HSE06 defect levels and relaxation energies in a Poisson and trap-rate device model predicts that monovacancy (3-fold site) in HfO2 of thickness 4 nm atop SiO2 of thickness 3.85 nm has a MW of 4.45 V, a log10 retention time (s) of 9.96 and a base-10 logarithm of the erase time t_erase in s of 0.393.